[r²SCAN] BeAl2SnN4 [Pmc21], (110) surface (remark: may be polar): specific surface energy = 2.2 J m⁻²
[r²SCAN] intermetallic BaPtBi(10-12) [P-6m2]: specific surface energy = 0.7 J m⁻²
[r²SCAN] scandium aluminum oxide ScAl7O12 [Pc], (001) surface plane: specific surface energy = 1.7 J m⁻²
[r2SCAN+rVV10] magnesium cadmium selenide MgCd2Se3 [Imm2], (132) surface plane: specific surface energy = 0.5 J m⁻²
[r²SCAN] Ag3As2O7(10-1) [P21/c]: specific surface energy = 0.3 J m⁻²
[r²SCAN] MgV2O6 [C2/m], (001) surface: specific surface energy = 0.5 J m⁻²
[DFT-LDA] ZnCu2LaSr2Si3(011) [Cmcm]: specific surface energy = 1.1 J m⁻²
[r²SCAN] ScNb2Tc2 [I4/mmm], (105) surface: specific surface energy = 2.4 J m⁻²
[r²SCAN] CaGa2Si2 [P-3m1], (0001) surface: specific surface energy = 0.5 J m⁻²
[r²SCAN] K15Ga15O28(NH2)F3 [P1], (001) surface: specific surface energy = 0.6 J m⁻²
[r²SCAN] Chevrel-phase Mo3MgSe4(60-1) [P-1] (remark: may be polar): specific surface energy = 0.6 J m⁻²
[r²SCAN] zinc tantalum oxide Zn4Ta2O9 [Pbcn], (001) surface plane: specific surface energy = 1.0 J m⁻²